Simulation summary

formula	case	method	remark	result
tetragonal P4mm PbTiO$_{3}$(001) ferroelectric capacitor with Pt(001) electrodes under short-circuit boundary conditions	16 cation planes thick, ending in TiO2 below and PbO above, fcc Pt strained to fit the film, abrupt single-domain model	PBEsol on r2SCAN+rVV10 geometries	not checked against measurements; a band edge is near the Fermi level in r2SCAN+rVV10, so carriers may spill into the film	difference in electron barrier height averaged over both contacts (upward minus downward polarisation) 0.31 eV
short-circuited capacitor of tetragonal P4mm BaTiO$_{3}$(001) with TiN(001) electrodes	16 cation planes thick, ending in TiO2 below and BaO above, rock-salt TiN strained to fit the film, abrupt single-domain model	r2SCAN+rVV10	not checked against measurements; the electrode is strained by up to 6.1%; carriers spilled into the film in r2SCAN+rVV10, so barriers and fields reflect a pinned band edge, not the interface; rough, as the potential in the film isn't linear	difference in electron barrier height averaged over both contacts (upward minus downward polarisation) 0.17 eV
ferroelectric Pca2_1 Hf$_{0.5}$Zr$_{0.5}$O$_{2}$(001) film sandwiched between W(110) electrodes under short-circuit conditions	8 cation planes thick, ordered alloy, bcc W strained to fit the film, abrupt single-domain model, polarization counted from cubic fluorite, with 1/6 O removed for each outermost cation at its top interface	r2SCAN+rVV10	not checked against measurements	difference in electron barrier height averaged over both contacts (upward minus downward polarisation) -0.05 eV; E$_{up}$ − E$_{down}$ per unit area 0.09 J m-2; first-order offset voltage applied to the top electrode to make P$_{up}$ and P$_{down}$ equally stable -0.07 V
shorted capacitor of wurtzite Al0.67Sc0.33N (0001) on Pt(111) and under Al(111)	8 cation planes thick, ordered alloy with zigzag chains of the rarer cation, fcc Pt and fcc Al strained to fit the film, abrupt single-domain model	LDA on r2SCAN+rVV10 geometries	not checked against measurements; an electrode reconstructed	difference in electron barrier height averaged over both contacts (upward minus downward polarisation) -0.30 eV; E$_{up}$ − E$_{down}$ per unit area 2.04 J m-2